Simulation summary

Fe3In [Pm-3m, #221] was studied in DFT (PBEsol), where its elastic tensor component C12 equals 153.4 GPa, its elastic tensor component C44 equals 120.7 GPa, its largest atomic spin magnetic moment equals 2.412 Bohr magnetons, its ν (Hill average) equals 0.328, its polycrystalline longitudinal sound velocity equals 5.412 km/s and its polycrystalline transverse sound velocity equals 2.740 km/s.
Within AM05, Co2MnNiB2 [Fmm2, #42] (+2.25% shear strain between [001] and [100]) is found to have a magnetic moment per atom of 0.81 Bohr magnetons per atom.